r2SCAN meta-GGA gives RhReNb2 [No. 225] a calculated band-gap energy of 0.00 eV.
r2SCAN+rVV10 gives GaBr [No. 164] a calculated band-gap energy of 0.00 eV.